Calculated properties

[r2SCAN+rVV10] substrate-free HfO₂ film 5 cation layers thick, cut parallel to the (1̄11) plane of the monoclinic P21/c crystal, with 1 × (3 O replaced by 2 N) on each face per 44 Å² cell (remark: not checked against measurements): surface stress along the cell's 6.69 Å edge (positive if tensile) = 2.51 N/m, surface stress perpendicular to the cell's 6.69 Å edge (positive if tensile) = 5.04 N/m, magnitude of the shear surface stress along the cell's 6.69 Å edge = 0.37 N/m